Compound; Symmetry; Case; Functional; Result
Ga6Sr; P4/mmm, No. 123; -; HSEsol; cell volume per atom 20.4 Å3/atom
Cu2AgSbTe4; I-42m, No. 121; at 6 GPa; optB86b-vdW; density of states within about 0.2 eV of the Fermi energy 0.161 states/eV per atom